Simulation summary

clean Mo(110) surface, reaction Mo(cht)(CO)3 → Mo(cht)(CO)2* + CO* (Mo(cht)(CO)3 = tricarbonyl(cycloheptatriene)molybdenum) at a full inhibitor layer of aniline (bound by aniline → C6H6N* + ½ H2; 2.6 per nm²), less one molecule per cell,, A = 1.54 nm² per cell by r²SCAN+rVV10 (remark: a spectator ligand has slipped on or left its metal; an unconfirmed saddle) -> reacting Mo-C distance at the transition state (shorter of two) 2.09 Å, transition-state Mo-C distance of the reacting pairs, longer of the two 2.61 Å, reacting Mo···Mo separation at the saddle point 2.61 Å